When SiMe3(NMe2) adsorbed on fluorinated α-Al2O3(0001), with 15.3 bridging F per nm² (molecular adsorption, coverage 0.73 nm⁻²) is calculated with RPBE-D3//r2SCAN+rVV10 (remark: not checked against measurements), the E_ads (negative for stable adsorption) is -0.49 eV. When the elementary step N2* → 2N* on the Cu(111) surface is calculated with harmonic transition-state theory on r2SCAN+rVV10//rev-vdW-DF2 (remark: the same calculation in rev-vdW-DF2 missed its lab check on barriers), the log10(k_f/s⁻¹) at 200 °C is -28.8, the log10(k_f/s⁻¹) at 300 °C is -22.2, the log10(k_f/s⁻¹) at 400 °C is -17.5, the log10 of the reverse rate constant in s⁻¹ at 300 °C, per site at unit coverages is 1.8 and the log10 of the reaction probability per gas-surface collision at 300 °C is -34.4. We ran r2SCAN on threefold-coordinated Si atom bonded to two Si and one O, close to the interface of HfO2/SiO2 on Si(001) (0.5 Å into the Si from interface 4, the lower (001) face of Si against SiO2, total charge 0, reaction: Si-H → bare Si + H on a nearby anion) (remark: one path at one site in one model; the same calculation in HSE06 missed its lab check) and found that its forward activation energy is 2.64 eV. When a C atom (in C6H18N3O3Sn; bonded to 2 H, N and O) of the adsorbed product of the step O-Sn(NMe2)3* + O3 → O-Sn(NMe2)2(NMeCH2-OOOH)* (earlier: Sn(NMe2)4 binds at O-H and loses NMe2 as HNMe2) on α-cristobalite SiO2(101) with 4.9 single silanols per nm² (coverage 0.61 per nm²) is calculated with r2SCAN ΔSCF on r2SCAN+rVV10 geometries (remark: not checked against measurements; the product may have lower forms), the C 1s core-level shift relative to C bonded to 3 H and N in gas-phase Sn(NMe2)4 is 2.18 eV, the initial-state contribution to the C 1s core-level shift relative to C bonded to 3 H and N in gas-phase Sn(NMe2)4 is 2.89 eV and the final-state (screening) part of the C 1s shift (relative to C bonded to 3 H and N in gaseous Sn(NMe2)4) is -0.71 eV. When Si2H6* dissociation into SiH3SiH2* + H* on the Ir(111) surface at an acac coverage of 3.1 nm⁻² (1.61 nm² cell, acac: acetylacetonate) is calculated with harmonic transition-state theory on optB88-vdW//rev-vdW-DF2 (remark: the same calculation in rev-vdW-DF2 missed its lab check on clean surfaces' barriers; it may split as it lands; the layer has a lower arrangement that the search missed; the barrier may be too high, as the path starts above the reactants' lowest state; the layer rearranges into a higher form than its reference, and a lower one may exist; the search may have missed a lower arrangement of the layer; the saddle is mainly another motion than the bond's breaking), the log10(k_f/s⁻¹) at 200 °C is 4.4, the log10(k_f/s⁻¹) at 300 °C is 5.6 and the log10(k_f/s⁻¹) at 400 °C is 6.4. We ran one-shot HSE06 on r2SCAN+rVV10 orbitals and geometries on a free-standing (111) slab of polar orthorhombic (Pca21) ZrO2 with 5 cation layers ([001] polar axis, 1×2 in-plane cell, 1 OH⁻ per 92 Å² cell bound to the positive side, each balanced by one H⁺ bound to the negative side) (remark: not checked against measurements; sensitive to the arrangement of H; the k-mesh can miss a band edge) and found that its EA (bulk band edge, positive polar face) is 1.70 eV and its bulk-referenced electron affinity (negative polarization face) is 2.44 eV. We ran scalar-relativistic ωB97M-V on an isolated system of one neutral cobalt atom and one neutral zinc atom (lowest-energy state found, with respect to the isolated atoms) (remark: not checked against measurements) and found that its potential energy of interaction with the atoms 1.2 Å apart is 35.98 eV, its potential energy of interaction with the atoms 1.3 Å apart is 23.21 eV, its potential energy of interaction with the atoms 1.4 Å apart is 15.16 eV, its potential energy of interaction with the atoms 1.5 Å apart is 9.802 eV, its potential energy of interaction with the atoms 1.6 Å apart is 6.275 eV and its potential energy of interaction with the atoms 1.8 Å apart is 2.436 eV. When a bilayer of α-In2Se3-type In2S3 (fourfold side up) on α-In2Se3-type In2S3 (fourfold side down) in AbBcA BcAaB stacking (stacking order: bottom → top, anions: uppercase) is calculated with rev-vdW-DF2 with spin-orbit coupling (remark: not checked against measurements), the E_VBM relative to the top-surface vacuum level, at k = Γ + 0.41(K − Γ) is -5.614 eV, the layer-resolved VBM weight (layer 1, numbered bottom to top) is 50 %, the layer-resolved VBM weight (layer 2, numbered bottom to top) is 50 %, the energy of the conduction band bottom at the zone centre with the top-side vacuum level set to zero is -4.752 eV, the contribution of layer 1 from the bottom to the conduction band minimum is 50 % and the contribution of layer 2 from the bottom to the conduction band minimum is 50 %. We ran r2SCAN ΔSCF on r2SCAN+rVV10 geometries on a Hf atom (in F4Hf; bonded to 4 F, and to Cl of the surface) of reacted HfF4 (turned into ClF4Hf (with Cl from the slab, on Si)) on dimerized Si(100) (2×1) with a monolayer of Cl, one on each dimer atom (surface coverage 0.85 nm⁻²) (remark: not checked against measurements; other products may be lower; less sure, as electrons probably drifted into a level that the hole pulls down; less sure for a transition metal in a compound) and found that its ΔE_B(Hf 4f7/2) relative to Hf bound to 4 F in HfF4(g) is -2.26 eV and its Hf 4f7/2 final-state shift (screening part only) vs. Hf bonded to 4 F in HfF4(g) is -2.04 eV. When t-HfO2:Ca (P42/nmc) with 3.12% Ca on the cation sublattice and 1.56% charge-compensating V_O on the O sublattice (fully relaxed, single Hf31CaO63 SQS) is calculated with r2SCAN+rVV10 (remark: not checked against measurements), the smallest pseudocubic lattice constant is 5.061 angstrom, the length of the middle pseudocubic axis is 5.061 angstrom and the longest pseudocubic axis is 5.167 angstrom. We ran optB88-vdW//rev-vdW-DF2 on the reaction Al(CH3CH(CH2)CH3)2(acac)* → Al(CH3CH(CH2)CH3)2* + acac* on Al-terminated θ-CuAl2(001) (acac: acetylacetonate) (remark: the same calculation in rev-vdW-DF2 missed its lab check; DFT didn't follow the whole path) and found that its activation barrier relative to the adsorbed reactant is 1.60 eV and its TS energy vs. gas-phase reactant is -0.70 eV. We ran transition-state theory on r2SCAN+rVV10 on the reaction O-H* + Hf(OiPr)4 → O-Hf(OiPr)3* + iPrOH (Hf(OiPr)4 = tetraisopropoxohafnium) on amorphous MoO3 with an OH density of 4.1 nm⁻², as a model of native Mo oxide (1.46 nm² slab cell, gas phase at 10 Pa) (remark: this method missed its lab check on sticking probabilities; an upper limit; includes a rearrangement of the surface; no saddle was found; one patch of a glass that a learned potential made; with estimated vibrations) and found that its log10 of net reaction events per site per second at 150 °C, disregarding competing reactions is 4.1, its log10 of net reaction events per site per second at 250 °C, disregarding competing reactions is 4.1, its log10 of net reaction events per site per second at 350 °C, disregarding competing reactions is 4.0 and its log10 of net reaction events per site per second at 450 °C, disregarding competing reactions is 3.9.